DFT results

Substitutional Ta (Ag site) at the 1/2⟨110⟩ dislocation of edge character in silver in Fm-3m, cubic (dislocation with b = 1/2⟨110⟩ lying along ⟨112⟩ in the (111) slip plane, defect–image distance 9.9 Å along the line) was studied in PBEsol, where its nearest-neighbor distance of Ta at the dislocation core equals 2.79 angstrom, its net charge of Ta at the dislocation core from Löwdin population analysis equals -0.33 e, its distance from the dislocation core center to the most stable site equals 6.3 angstrom and its ΔV/V (Voronoi) of its most favorable site in the clean core equals -1.3 %.